DFT results

At the r²SCAN level, Ga at the bcc Mo Σ11 (332)[1-10] symmetric tilt boundary (Γ = 1/0.93 atoms/nm²) (remark: not checked against measurements) shows a surface binding energy of the solute relative to a substitutional site in bulk Mo, negative for binding, at the most stable site on either fracture surface of -1.47 eV. At the r²SCAN level, zinc at the coincidence-lattice interface of molybdenum (110) with the (0001) face of β-phase Si$_3$N$_4$ (1 solute per 1.05 nm², 15:2 surface unit cell match, twist angle 19.5°, Si$_3$N$_4$ strain 3.6% and 1.5%) (remark: not checked against measurements; an idealized interface, with no sites tried inside the Si3N4; the fracture surfaces are metastable; the parted face has a broken bond, near which the guest sits; includes a transfer of charge that parted faces wouldn't have) shows a solute segregation energy to the free Si$_3$N$_4$ fracture surface relative to a substitutional site in bulk Mo (negative if bound) of -2.36 eV.